Formula & Symmetry & Theory & Remark & Result \\
\hline
ZrMo2O8 & Pmn21 & r²SCAN & - & electron density of states mass 0.99 m_e; effective density of conduction states at 300 K 2.5e+19 per cm³; distance to the next conduction band 0.24 eV; hole mass 3.8 m_e; hole density of states mass 5.8 m_e; effective density of valence states at 300 K 3.5e+20 per cm³ \\
TaIrIn$_{7}$O$_{8}$ & F$\bar{4}$3m & r²SCAN & - & bulk modulus 113 GPa \\
CrNiCs$_{2}$Se$_{4}$ & C2/c & HSE & - & calculated least direct gap 1.46 eV \\
NO$_{2}$BiF$_{6}$ & Cmmm & r²SCAN+rVV10 & - & electron density of states mass 0.95 m_e; effective density of conduction states at 300 K 2.3e+19 per cm³; distance to the next conduction band 0.70 eV; hole mass 6.1 m_e; hole density of states mass 9.6 m_e; effective density of valence states at 300 K 7.5e+20 per cm³ \\
Pt$_{6}$NiSb & Fmmm & r²SCAN & - & sizes of spin moments (with spin-orbit coupling, Ni) 0.69 μB; net spin moment (with spin-orbit coupling) 1.03 μB per formula unit \\
Ir$_{3}$V$_{2}$MgSb$_{3}$ & Cc & r²SCAN & - & electron density of states mass 1.0 m_e; effective density of conduction states at 300 K 2.5e+19 per cm³; distance to the next conduction band 0.37 eV; hole mass 2.1 m_e; hole density of states mass 5.0 m_e; effective density of valence states at 300 K 2.8e+20 per cm³ \\
PaYKS$_{4}$ & Imma & r²SCAN+rVV10 & - & hole mass (along b) 11 m_e \\
C$_{3}$H$_{10}$N$_{9}$NaO$_{5}$ & Pc & r²SCAN+rVV10 shifted to the HSE06 gap & - & refractive index at long wavelengths 1.69; electronic permittivity 2.85; refractive index at 589 nm 1.73; birefringence at long wavelengths 0.293; birefringence at 589 nm 0.326; Abbe number 24 \\
Bi$_{2}$Ga$_{3}$In$_{2}$ & C2/m & r²SCAN+rVV10 & - & width of hyperbolic range 0.00 eV; mean interband ε2 from 800 to 2500 nm 73 \\
YCrSi2 & Cmcm & r²SCAN & metallic, and in good metals electrons carry most of the heat & bulk over shear modulus 1.49; longitudinal sound speed 6.37 km/s; transverse sound speed 3.79 km/s; mean sound speed 4.20 km/s; Debye temperature 479 K; minimum lattice thermal conductivity 1.1 W/(m K) \\
HfZr2NiCu2In3 & Amm2 & r²SCAN & - & interband ε2 (3 eV) 14; interband ε2 (5 eV) 10 \\
NpYAs$_{2}$ & P4/mmm & r²SCAN & - & wavelength (dip in reflectance) 620 nm; reflectance (dip in reflectance) 33 % \\